First-principles data

formula & case & method & remark & result \\
\hline
a-Ga$_2$O$_3$ & O atom (bonded to 3 Ga; 2.55 Å from the defect) at interstitial H (charge -1; as H on metal; nearest metals Ga at 1.5 Å, Ga at 2.9 Å, Ga at 2.9 Å, Ga at 3.0 Å and Ga at 3.3 Å) & r²SCAN & such values missed their lab check; a learned potential made the glass; usually not the lowest form at this charge & ¹⁷O quadrupole coupling constant (C_Q) 5.62 MHz; asymmetry parameter of the nuclear quadrupole interaction 0.42 \\
amorphous mixed oxide of indium, gallium and zinc in the atomic proportions 2:1:1 & O atom (bonded to 1 In and 2 Ga at 1.86 to 2.08 Å), defect-free, quenched sample 5 & r²SCAN & such values missed their lab check; a learned potential made the glass & ¹⁷O quadrupole coupling constant (C_Q) 4.81 MHz; asymmetry parameter of the nuclear quadrupole interaction 0.22 \\
amorphous InGaZnO4 (cooled at 3 K/ps) & O atom (bonded to 1 In, 1 Ga and 2 Zn at 1.97 to 2.14 Å), defect-free, quenched sample 1 & HSE06 on r2SCAN geometries & such values missed their lab check; a learned potential made the glass & ¹⁷O quadrupole coupling constant (C_Q) -1.35 MHz \\
a-GaZnO (Ga:Zn = 1:5) & O atom (bonded to 4 Zn at 1.93 to 2.02 Å), defect-free, quenched sample 1 & r²SCAN & such values missed their lab check; a learned potential made the glass & ¹⁷O quadrupole coupling constant (C_Q) 1.67 MHz; asymmetry parameter of the nuclear quadrupole interaction 0.30 \\
amorphous mixed oxide of indium, gallium and zinc in the atomic proportions 2:2:1 & O atom (bonded to 1 In, 1 Ga and 1 Zn at 1.83 to 2.19 Å), defect-free, quenched sample 1 & r2SCAN with semicore states & such values missed their lab check; a learned potential made the glass; the sign means little, as η is near 1 & ¹⁷O quadrupole coupling constant (C_Q) 5.21 MHz \\
amorphous mixed oxide of indium, gallium and zinc in the atomic proportions 1:3:2 & O atom (bonded to 1 In and 2 Ga; 3.57 Å from the defect) at an O vacancy (charge +2; the missing O was bonded to 2 In and 2 Zn; nearest metals In at 2.0 Å, In at 2.2 Å, Zn at 2.7 Å, Zn at 3.2 Å and Zn at 3.7 Å) & HSE06 on r2SCAN geometries & such values missed their lab check; a learned potential made the glass & ¹⁷O quadrupole coupling constant (C_Q) 4.56 MHz \\
amorphous In-Ga-Zn oxide (In:Ga:Zn = 10:1:1) & O atom (bonded to 4 In at 2.10 to 2.58 Å), defect-free, quenched sample 2 & r2SCAN with semicore states & such values missed their lab check; a learned potential made the glass & ¹⁷O quadrupole coupling constant (C_Q) -2.98 MHz \\
amorphous mixed oxide of indium, gallium and zinc in the atomic proportions 5:1:6 & O atom (bonded to 2 In and 1 Zn at 1.95 to 2.18 Å), defect-free, quenched sample 1 & HSE06 on r2SCAN geometries & such values missed their lab check; a learned potential made the glass & ¹⁷O quadrupole coupling constant (C_Q) 5.58 MHz \\
amorphous mixed oxide of indium, gallium and zinc in the atomic proportions 2:1:2 & O atom (bonded to 1 In, 1 Ga and 1 Zn; 2.92 Å from the defect) at an O vacancy holding one H (charge +1; as H on metal; the missing O was bonded to 3 In and 1 Zn; nearest metals Zn at 1.8 Å, In at 2.2 Å, In at 2.4 Å, In at 2.6 Å and In at 3.2 Å) & r²SCAN & such values missed their lab check; a learned potential made the glass & ¹⁷O quadrupole coupling constant (C_Q) -3.45 MHz; asymmetry parameter of the nuclear quadrupole interaction 0.64 \\
amorphous In-Ga-Zn oxide (In:Ga:Zn = 1:1:4) & O atom (bonded to 1 In and 3 Zn; 2.99 Å from the defect) at an O vacancy (charge 0; the missing O was bonded to 4 Zn; nearest metals Zn at 1.5 Å, Zn at 1.8 Å, Zn at 1.9 Å, Zn at 3.2 Å and Zn at 3.3 Å) & HSE06 on r2SCAN geometries & such values missed their lab check; a learned potential made the glass & ¹⁷O quadrupole coupling constant (C_Q) 4.16 MHz \\
amorphous mixed oxide of indium, gallium and zinc in the atomic proportions 3:1:1 & O atom (bonded to 1 In, 1 Ga and 1 Zn; 3.99 Å from the defect) at interstitial H (charge -1; as a hydroxyl; nearest metals Zn at 2.3 Å, Zn at 2.4 Å, Ga at 2.5 Å, Ga at 2.6 Å and In at 2.6 Å) & HSE06 on r2SCAN geometries & such values missed their lab check; a learned potential made the glass; it may ionize in a larger cell; metals trap two of the electrons, and in HSE06 such forms are almost never as stable as charge +1 & ¹⁷O quadrupole coupling constant (C_Q) 5.24 MHz \\
a-InGaO (In:Ga = 1:1) & O atom (bonded to 1 In and 2 Ga; 3.39 Å from the defect) at interstitial H (charge +1; as a hydroxyl; nearest metals Ga at 2.4 Å, In at 2.7 Å, In at 2.8 Å, Ga at 3.1 Å and Ga at 3.3 Å) & r²SCAN & such values missed their lab check; a learned potential made the glass & ¹⁷O quadrupole coupling constant (C_Q) 6.55 MHz; asymmetry parameter of the nuclear quadrupole interaction 0.20 \\